## orthorhombic Sc₃BiO₄S₂ [Amm2]
PBEsol results
remark: doubtful: the cell and its end members may not have kept one structure
energy of mixing from Bi2O2S and Sc2O2S in the I4/mmm structure: 33.89 meV/atom

## ScBi3O4S2 [Amm2]
WC results
remark: doubtful: it includes the strain energy of another functional's geometry
energy of mixing from Bi2O2S and Sc2O2S in the I4/mmm structure: 30.72 meV/atom